interstitial hydrogen near the interfaces of a HfO2/SiO2 bilayer dielectric on Si(110) (0.1 Å into the Si from interface 1, the upper (110) face of Si against SiO2, bonded to 1 O at charge +1, bonded to 1 Si at charge -1) was studied in TASK (remark: one site in one model; a metastable level in HSE06; its rebonding leaves an atom further out short of a bond; its depth differs with its charge; the same calculation in HSE06 missed its lab check), where its ε(+1/0) − E_VBM, Si equals 0.76 eV.
interstitial H near the Si2N2O/Si(001) interface (2.7 Å into the Si from interface 1, bonded to 1 N at charge +1, bonded to 1 Si at charge -1) was studied in HISS (remark: one site in one model; its depth differs with its charge; the same calculation in HSE06 missed its lab check), where its ε(+1/-1) − E_VBM, Si equals 1.23 eV.
interstitial Si near the interface of Si4O5N2 on Si(001) (4.4 Å into the amorphous Si4O5N2 from interface 1, bonded to 1 N + 1 O at charge +2, bonded to 1 H + 1 N + 1 O + 1 Si at charge 0) was studied in DFT (r2SCAN) (remark: one site in one model; one charge is only metastable; the defect moves or rebonds away from this site; the same calculation in HSE06 missed its lab check), where its ε(+2/0) − E_VBM, Si equals -1.41 eV and its ε(+1/0) − E_VBM, Si equals -2.15 eV.
Within DFT (r2SCAN), In on the Si site near the interface of HfO2 on Si(001) (3.0 Å into the Si from interface 1, the upper (001) face of Si against HfO2) (remark: one site in one model; one charge is only metastable; the same calculation in HSE06 missed its lab check) is found to have an ε(+1/0) − E_VBM, Si of -0.03 eV.
Within DFT (r2SCAN), a silicon vacancy near the interface between SiO2 and Si(001) in model 3 (2.1 Å into the Si from interface 1, at a site bonded to 4 Si) (remark: one site in one model; the defect moves or rebonds away from this site; includes a wider rearrangement of the stack; its rebonding leaves an atom further out short of a bond; the same calculation in HSE06 missed its lab check) is found to have an ε(+1/0) − E_VBM, Si of 0.17 eV and an ε(0/-1) − E_VBM, Si of 0.44 eV.
interstitial H near the Al2O3/Si(001) interface (0.1 Å into the Si from interface 1, the upper (001) face of Si against Al2O3, bonded to 1 O at charge +1, bonded to 1 Si at charge -1) was studied in DFT (r2SCAN) (remark: one site in one model; the same calculation in HSE06 missed its lab check), where its ε(+1/0) − E_VBM, Si equals 0.31 eV and its ε(0/-1) − E_VBM, Si equals 0.43 eV.
an O-vacancy–H complex near the interface of Hf0.5Zr0.5O2 on SiO2 on Si(001) (0.1 Å into the amorphous SiO2 from interface 2, the first interface of SiO2 with Hf0.5Zr0.5O2) was studied in HISS (remark: one site in one model; a metastable level in HSE06; the passivant doesn't stay bonded at the defect; its depth differs with its charge; the same calculation in HSE06 missed its lab check), where its ε(+3/+2) − E_VBM, Si equals 0.82 eV.
Within TASK, interstitial H near the interface of ZrO2/SiO2 on Si(001) (0.7 Å into the amorphous SiO2 from interface 2, the first interface of SiO2 with ZrO2, bonded to 1 O at charge +1, bonded to 1 Zr at charge -1) (remark: one site in one model; its depth differs with its charge; the same calculation in HSE06 missed its lab check) is found to have an ε(+1/-1) − E_VBM, Si of 0.25 eV.
Within TASK, a silicon vacancy (V_Si) in the vicinity of the Si(111)-Si3N4 interface (1.7 Å into the Si from interface 1, at a site bonded to 4 Si) (remark: one site in one model; one charge is only metastable; the defect moves or rebonds away from this site; the same calculation in HSE06 missed its lab check) is found to have an ε(+2/+1) − E_VBM, Si of -0.16 eV, an ε(+2/0) − E_VBM, Si of -0.66 eV, an ε(+1/0) − E_VBM, Si of -1.15 eV, an ε(0/-1) − E_VBM, Si of 2.22 eV and an ε(0/-2) − E_VBM, Si of 1.60 eV.